Calculated properties

According to ωB97X-D3(BJ), the gas-phase reaction HfCp2Cl2 + cyclo[NHSiH2NHSiH2] → Hf(cyclo[NSiH2NHSiH2])CpCl2 + CpH (second reactant: a molecular model of a silazane ring of two Si; surface modeled: silicon nitride) (remark: a structure keeps a stray imaginary mode) has a reaction entropy ΔS_r (298 K, 1 bar) of 26.7 J/(mol K) and a ZPE correction to ΔH_rxn of -5.7 kJ mol⁻¹.
At the optB88-vdW//rev-vdW-DF2 level, the bond scission of adsorbed WOCl2 that gives WCl2* and O* on tungsten (110) (remark: the same calculation in rev-vdW-DF2 missed its lab check; no saddle, as the path falls straight to the products) shows a proposed-path barrier height above the adsorbed initial state of 0.36 eV.
According to rev-vdW-DF2, solid Cu3(C5H4F3N2)3 (C5H4F3N2 has SMILES Cc1cc(C(F)(F)F)n[n-]1) (molecular crystal, space group Cc, 2 formula units per primitive cell) has a mean Cu-N bond length of 1.848 Å, a shortest intermolecular N···H distance of 2.58 Å, a shortest intermolecular F···H distance of 2.46 Å, a shortest intermolecular F···C distance of 3.06 Å and a minimum intermolecular Cu–Cu distance of 3.65 Å.
According to r2SCAN, an H atom (neighbours Ga at 1.53 Å (which has 3 O), In at 2.28 Å (4 O); nearest O at 2.52 and 2.67 Å) at an O vacancy holding one H (charge -1; as H on metal; the missing O was bonded to 1 In, 1 Ga and 1 Zn; nearest metals In at 1.9 Å, Ga at 2.1 Å, Zn at 2.1 Å, Ga at 2.8 Å and Ga at 3.2 Å) in InGaZnO4 in the amorphous phase (remark: such values missed their lab check, which had only other elements; a learned potential made the glass; it may ionize in a larger cell; metals trap two of the electrons, and in HSE06 such forms are almost never as stable as charge +1) has a quadrupolar coupling C_Q(²H) of 0.087 MHz and a η (EFG) of 0.01.